DFT results

| formula | case | functional | remark | result |
|---|---|---|---|---|
| clean TiN(100) surface | reaction [C5H7O2]* + MoF6 → F* + [C5H7O2]MoF5* at a full inhibitor layer of acetylacetone (enol) (bound by Hacac → C5H7O2* + ½ H2; 3.4 per nm²), surface cell area 1.78 nm², p = 10 Pa | transition-state theory on optB88-vdW//r²SCAN+rVV10 | not checked against measurements; each molecule is taken to wait as the bound ion; from a constrained structure, not a true saddle; its electronic state is in doubt; the adsorbed precursor is ionized, so this holds only at about one per cell; with estimated vibrations | log10 k_fwd (k_fwd in s⁻¹, adsorbed reactant) at 400 °C -12.4 |
| bare Ru(0001) | reaction [C6H17N2Si]* + HfCp2Me2 → Me* + [C6H17N2Si]Hf(C5H5)2Me* (HfCp2Me2 = bis(cyclopentadienyl)dimethylhafnium) at a full inhibitor layer of bis(dimethylamino)dimethylsilane (bound by SiMe2(NMe2)2 → SiC6H17N2* + ½ H2; 1.9 per nm²), less one molecule per cell,, 1.57 nm² cell, gas at 10 Pa | transition-state theory on rev-vdW-DF2//r²SCAN+rVV10 | not checked against measurements; from a constrained structure, not a true saddle; with estimated vibrations | log10 k_fwd (k_fwd in s⁻¹, adsorbed reactant) at 250 °C -5.4 |
| clean W(110) | reaction SiH2I2 → SiH2I* + I* at a full inhibitor layer of butanethiol (bound by BuSH → C4H9S* + ½ H2; 6.1 per nm²), less one molecule per cell,, surface cell area 1.48 nm², p = 10 Pa | transition-state theory on rev-vdW-DF2//r²SCAN+rVV10 | not checked against measurements; from a constrained structure, not a true saddle; the inhibitors move aside, over an unknown barrier; the reference layer relaxed to a lower form; the top may be a constrained point on the way into the layer; with estimated vibrations | log10 k_fwd (k_fwd in s⁻¹, adsorbed reactant) at 400 °C 9.4 |
| clean Cu(111) | reaction [C6H8]H* + RuO4 → [C6H8]ORuO2(OH)* at a full inhibitor layer of 1-hexyne (bound by BuCCH → C6H9* + ½ H2; 6.1 per nm²), surface cell area 1.48 nm², p = 10 Pa | transition-state theory on optB88-vdW//r²SCAN+rVV10 | not checked against measurements; an unconfirmed saddle; each molecule is taken to wait as the bound ion; the adsorbed precursor is ionized, so this holds only at about one per cell; with estimated vibrations | log10 k_fwd (k_fwd in s⁻¹, adsorbed reactant) at 250 °C -0.1 |